Simulation summary

MgPdAgAl (F-43m); DFT (r2SCAN); absorptive part of the interband relative permittivity at 3 eV 13; absorptive part of the interband relative permittivity at 5 eV 5.0
IrGa (P2_13); DFT (r2SCAN); absorptive part of the interband relative permittivity at 3 eV 12; absorptive part of the interband relative permittivity at 5 eV 8.8
Ca4AuIn (C2/c); DFT (r2SCAN); absorptive part of the interband relative permittivity at 3 eV 3.0; absorptive part of the interband relative permittivity at 5 eV 4.1
ZrPd4Zn5 (P4/mmm); DFT (r2SCAN); absorptive part of the interband relative permittivity at 3 eV 8.7; absorptive part of the interband relative permittivity at 5 eV 6.6
Y6Pt13Ga4 (Im-3m); DFT (r2SCAN); absorptive part of the interband relative permittivity at 0.5 eV 47; absorptive part of the interband relative permittivity at 0.75 eV 37; absorptive part of the interband relative permittivity at 1 eV 31; absorptive part of the interband relative permittivity at 1.25 eV 46; absorptive part of the interband relative permittivity at 1.5 eV 31; absorptive part of the interband relative permittivity at 2 eV 14
TaRhP (Pnma); DFT (r2SCAN); absorptive part of the interband relative permittivity at 3 eV 18; absorptive part of the interband relative permittivity at 5 eV 10
V5MnRu2 (I4/mmm); DFT (r2SCAN); absorptive part of the interband relative permittivity at 3 eV 31; absorptive part of the interband relative permittivity at 5 eV 12
ScPd3Zn2 (Cmmm); DFT (r2SCAN); absorptive part of the interband relative permittivity at 3 eV 15; absorptive part of the interband relative permittivity at 5 eV 7.7
WFe4Ir (F-43m); DFT (r2SCAN); absorptive part of the interband relative permittivity at 0.5 eV 113; absorptive part of the interband relative permittivity at 0.75 eV 82; absorptive part of the interband relative permittivity at 1 eV 39; absorptive part of the interband relative permittivity at 1.25 eV 33; absorptive part of the interband relative permittivity at 1.5 eV 34; absorptive part of the interband relative permittivity at 2 eV 40
hexagonal BaVSe3 (P6_3/mmc); DFT (r2SCAN); absorptive part of the interband relative permittivity at 0.5 eV 24; absorptive part of the interband relative permittivity at 0.75 eV 9.5; absorptive part of the interband relative permittivity at 1 eV 10; absorptive part of the interband relative permittivity at 1.25 eV 4.2; absorptive part of the interband relative permittivity at 1.5 eV 2.6; absorptive part of the interband relative permittivity at 2 eV 3.5
HfSiTe (P4/nmm); r²SCAN+rVV10; absorptive part of the interband relative permittivity at 3 eV 12; absorptive part of the interband relative permittivity at 5 eV 13
Mg4Ni2In3 (C2/m); DFT (r2SCAN); absorptive part of the interband relative permittivity at 3 eV 16; absorptive part of the interband relative permittivity at 5 eV 4.0